Simulation summary

crystal  system  functional  shortest N bond length at the most stable site at the domain wall [Å]  net atomic charge of N from Bader analysis, most stable site at the DW [e]  minimum N bond length in the lower-energy domain [Å]  net Bader charge of N in the lower-energy domain [e]
N substituting for O at the 180° domain wall on (010) in ferroelectric orthorhombic (Pca2_1) HfO2  DW type: tetragonal pattern conserved with no polar-layer offset, charge: -1, defect position in nonpolar parent cell: (0.25, 0.25, 0.25), site: 4-fold O, DW area per defect: 53 Å²  r2SCAN+rVV10  2.08  -1.73  2.08  -1.73
N in place of O at the 180° domain wall on (010) in polar orthorhombic (Pca21) Hf0.5Zr0.5O2  with the tetragonal pattern reversed and the polar layers in register, which is locally Pbca, cations ordered in planes that alternate along c, charge -1, defect at (0.25, 0.25, 0.25) of the non-polar parent's cell, 4-fold O site, one defect per 53 Å² of wall  r2SCAN+rVV10  2.10  -1.70  2.09  -1.70